{"compound": "GaAl₃B₂As₅P", "space_group": "Cm", "method": "DFT (PBE)", "energy of mixing from GaAl3B2P6 and GaAl3B2As6 in the Cm structure [meV/atom]": 21.53}